First-principles data

When the Na interstitial in diamond cubic silicon in Fd3̄m, no. 227 (q = +1, n_def = 1 × 10²⁰ cm⁻³, no scattering by free carriers) is calculated with PBEsol (partly with r2SCAN force constants) + T-matrix and Boltzmann transport (remark: the same calculation in r2SCAN missed its lab check on dopants that give free carriers), the average inverse relaxation time for phonon-defect scattering at 1 THz is 0.050 ns⁻¹, the average inverse relaxation time for phonon-defect scattering at 1.5 THz is 0.29 ns⁻¹, the average inverse relaxation time for phonon-defect scattering at 2 THz is 1.1 ns⁻¹, the average inverse relaxation time for phonon-defect scattering at 3 THz is 17 ns⁻¹, the average inverse relaxation time for phonon-defect scattering at 4 THz is 62 ns⁻¹ and the average inverse relaxation time for phonon-defect scattering at 6 THz is 140 ns⁻¹.
We ran r2SCAN + T-matrix and Boltzmann transport on the Fe interstitial in cubic boron arsenide (charge state 0, 2 unpaired spins, defect concentration 1e20 cm⁻³) (remark: this method missed its lab check; leaves out scattering by the defect's spin or reorientation) and found that its average inverse relaxation time for phonon-defect scattering at 1.5 THz is 0.27 ns⁻¹, its average inverse relaxation time for phonon-defect scattering at 2 THz is 0.97 ns⁻¹, its average inverse relaxation time for phonon-defect scattering at 3 THz is 7.5 ns⁻¹, its average inverse relaxation time for phonon-defect scattering at 4 THz is 53 ns⁻¹, its average inverse relaxation time for phonon-defect scattering at 6 THz is 96 ns⁻¹ and its average inverse relaxation time for phonon-defect scattering at 8 THz is 61 ns⁻¹.